DFT results

Q: What does r2SCAN meta-GGA give for Sc$_{4}$PS$_{3}$ [I4/mmm]?
A: The Sc-3d N(E$_{F}$) per eV per Sc atom is 0.68, the P-3p N(E$_{F}$) per eV per P atom is 0.060 and the S-3p N(E$_{F}$) per eV per S atom is 0.053.

Q: What does r2SCAN meta-GGA give for Sc$_{2}$ZrRu$_{5}$Si$_{2}$ [P4/mbm]?
A: The mean atomic volume is 15.6 Å³ per atom.